{"compound": "YNiZn", "space_group": "P-62m, #189", "method": "DFT-r2SCAN", "plasma frequency [eV]": 3.80, "root-mean-square Fermi velocity [×10⁵ m/s]": 3.56, "ρλ [×10⁻¹⁶ Ω m²]": 13.3, "smallest principal plasma frequency [eV]": 3.17, "maximum Drude plasma frequency [eV]": 4.83, "product of bulk resistivity and mean free path (ρ0λ) along the optimal axis [×10⁻¹⁶ Ω m²]": 8.20}
{"compound": "La6RuPt3", "space_group": "P2_1/c, #14", "method": "DFT-r2SCAN", "plasma frequency [eV]": 1.65, "root-mean-square Fermi velocity [×10⁵ m/s]": 2.30, "ρλ [×10⁻¹⁶ Ω m²]": 45.8, "smallest principal plasma frequency [eV]": 1.56, "maximum Drude plasma frequency [eV]": 1.71, "product of bulk resistivity and mean free path (ρ0λ) along the optimal axis [×10⁻¹⁶ Ω m²]": 43.2}
{"compound": "MoPt3", "space_group": "P4/mmm, #123", "method": "DFT-r2SCAN", "plasma frequency [eV]": 7.08, "root-mean-square Fermi velocity [×10⁵ m/s]": 6.23, "ρλ [×10⁻¹⁶ Ω m²]": 6.56, "smallest principal plasma frequency [eV]": 5.23, "maximum Drude plasma frequency [eV]": 7.84, "product of bulk resistivity and mean free path (ρ0λ) along the optimal axis [×10⁻¹⁶ Ω m²]": 5.35}
{"compound": "Ca3Al2Sn3", "space_group": "Pnma, #62", "method": "DFT-r2SCAN", "plasma frequency [eV]": 0.98, "root-mean-square Fermi velocity [×10⁵ m/s]": 4.12, "ρλ [×10⁻¹⁶ Ω m²]": 222, "smallest principal plasma frequency [eV]": 0.60, "maximum Drude plasma frequency [eV]": 1.22, "product of bulk resistivity and mean free path (ρ0λ) along the optimal axis [×10⁻¹⁶ Ω m²]": 152}